Task: estimate the rev-vdW-DF2//r2SCAN+rVV10 result for the reaction O-AlEt2* + H2O2 → O-AlEt(OOH)* + C2H6 (co-reactant's ligand exchange; following O-H* + AlEt3 → O-AlEt2* + C2H6; the grafted Al is bonded to one O and one OH of the surface) on α-cristobalite SiO2(101) with 4.9 single silanols per nm² (1.63 nm² cell) (remark: r2SCAN+rVV10 missed its lab check on barriers).
Answer: forward barrier from the adsorbed state 0.65 eV, barrier height measured from the separated reactants -0.21 eV and E_a,rev (from adsorbed products) 1.11 eV

Task: estimate the r2SCAN+rVV10 result for the etch step Br2(g) → Br (on a further Ge) + Br (on the site's own Ge), with the surface's Ge-Ge and Ge-Ge (the named bond) parted (the first reaction of Br2 near the Ge-Ge back bond of (*Ge)2GeBr2; once the site has reacted with 1 HBr) on Ge(111), with one H on each top Ge atom (1.25 nm² cell) (remark: this method missed its lab check on barriers; a lower path may exist; another bond may react more easily).
Answer: activation energy E_a, referenced to the adsorbed state 0.75 eV, E_TS − E_separated reactants 0.27 eV and backward reaction barrier 0.39 eV